Simulation summary

When Ti2Ru2CoCuAl2 [P-4m2] (P-4m2 ordering, 67% unlike pairs) is calculated with BLYP (remark: doubtful: it includes the strain energy of another functional's geometry), the total energy with respect to the P-4m2 configuration with 100% unlike-atom pairs is -20.27 meV atom⁻¹.
When Mn2IrRh2PtAl2 [P-4m2] (P-4m2 ordering, 67% unlike pairs) is calculated with HSEsol (remark: doubtful: it includes the strain energy of another functional's geometry), the total energy with respect to the P-4m2 configuration with 100% unlike-atom pairs is 9.436 meV atom⁻¹.
When HfTiNi2Cu2In2 [P-4m2] (P-4m2 order with 67% unlike pairs) is calculated with BEEF-vdW (remark: doubtful: it includes the strain energy of another functional's geometry), the total energy with respect to the P-4m2 configuration with 100% unlike-atom pairs is 152.2 meV atom⁻¹.